At the PET-OMat-S (machine-learned potential) level, ZrMn2Ti3Nb3Au3 in Cmm2 shows a cell volume per atom of 17.2 Å^3/atom.
According to r2SCAN+D3(BJ)-ATM, CaTlO6Br in P312 has a cell volume per atom of 13.3 Å^3/atom.
According to DFT-PBEsol, Sn2Zn2SSe3 in R3m has a cell volume per atom of 26.8 Å^3/atom.
At the AM05 level, Cu5In in P-62m shows a cell volume per atom of 12.8 Å^3/atom.
According to DFT-r2SCAN, Cd2SeTe in P-4m2 has a cell volume per atom of 32.0 Å^3/atom.
At the MACE-MPA-0 (machine-learned potential) level, MgCu2Sn2 in C2/m shows a cell volume per atom of 20.6 Å^3/atom.
At the DFT-PBEsol level, TiPtSi in F-43m (at 6 GPa) shows a cell volume per atom of 16.1 Å^3/atom.
According to rSCAN, Cs4AgI3 in Cmmm (pressurized to 2 GPa) has a cell volume per atom of 50.0 Å^3/atom.